{"formula": "calcium tin platinum oxide (Ca2SnPtO6)", "sg": "C2/m, No. 12", "xc": "DFT (PBEsol)", "remark": "doubtful", "electron band mass [m_e]": 1.15}
{"formula": "ScGeIO6", "sg": "P312", "xc": "DFT (r2SCAN)", "electron band mass [m_e]": 0.73}
{"formula": "strontium calcium bromide (SrCaBr4)", "sg": "Cmmm, No. 65", "xc": "DFT (r2SCAN)", "electron band mass [m_e]": 0.47}
{"formula": "yttrium copper sulfide (YCuS2)", "sg": "P3m1, No. 156", "xc": "DFT (r2SCAN)", "electron band mass [m_e]": 0.76}
{"formula": "As2 Br2 Hg3", "sg": "P-1, No. 2", "xc": "r²SCAN+D3(BJ)", "remark": "doubtful", "electron band mass [m_e]": 0.42}
{"formula": "barium vanadium bismuth oxide (BaVBiO6)", "sg": "P312, No. 149", "xc": "r²SCAN+D3(BJ)", "electron band mass [m_e]": 0.56}
{"formula": "Tl2BaSn2Te4", "sg": "C2/m", "xc": "DFT (LDA)", "remark": "doubtful", "electron band mass [m_e]": 0.23}
{"formula": "Br4 Cl1 I1 Lu2", "sg": "P1, No. 1", "xc": "rev-vdW-DF2", "remark": "doubtful", "electron band mass [m_e]": 0.92}
{"formula": "Al5 P4 Sb1", "sg": "Cm, No. 8", "xc": "DFT (LDA)", "remark": "doubtful", "electron band mass [m_e]": 0.32}
{"formula": "Hf2 S4 Se2 Ti1", "sg": "P3m1, No. 156", "xc": "r²SCAN+D3(BJ)", "electron band mass [m_e]": 0.91}
{"formula": "Mg1 Pb4 S3 Se1 Te1", "sg": "Cm, No. 8", "xc": "DFT (r2SCAN)", "electron band mass [m_e]": 0.24}
{"formula": "Cd2 Hg1 Mg1 Se1 Te3", "sg": "Cm, No. 8", "xc": "r²SCAN-L", "electron band mass [m_e]": 0.09}
{"formula": "Ag1 As1 Na2 S4", "sg": "I-4, No. 82", "xc": "DFT (r2SCAN)", "electron band mass [m_e]": 1.19}
{"formula": "Y5LiS8", "sg": "I-4", "xc": "DFT (PBEsol)", "electron band mass [m_e]": 0.55}
{"formula": "silver indium gallium fluoride (Ag2InGaF6)", "sg": "C2/m, No. 12", "xc": "MGGAC", "electron band mass [m_e]": 0.63}
{"formula": "HfSi2C3", "sg": "Imm2", "xc": "DFT (LDA)", "electron band mass [m_e]": 0.31}
{"formula": "Cl1 F1 Lu1 O6 S2 Sc1", "sg": "Pm, No. 6", "xc": "DFT (r2SCAN)", "remark": "doubtful", "electron band mass [m_e]": 1.91}
{"formula": "Cd2 Mg1 S2 Se1", "sg": "I-4m2, No. 119", "xc": "DFT (PBEsol)", "electron band mass [m_e]": 0.14}
{"formula": "Co2SbAsO2", "sg": "P21", "xc": "DFT (r2SCAN)", "electron band mass [m_e]": 1.02}
{"formula": "Rb2SnZn2Te4", "sg": "C2/m", "xc": "PBEsol+U", "remark": "doubtful", "electron band mass [m_e]": 0.40}
{"formula": "Ba3 Cl1 I2 P3 Sr3", "sg": "Cm, No. 8", "xc": "DFT (r2SCAN)", "remark": "doubtful", "electron band mass [m_e]": 0.48}
{"formula": "F6 Ge1 Ni1", "sg": "R-3, No. 148", "xc": "DFT (PBEsol)", "electron band mass [m_e]": 3.68}
{"formula": "Ti2Ge5C7", "sg": "R3m", "xc": "DFT (PBEsol)", "electron band mass [m_e]": 0.57}
{"formula": "InGeS3", "sg": "P-31m", "xc": "r²SCAN+D3(BJ)", "electron band mass [m_e]": 0.23}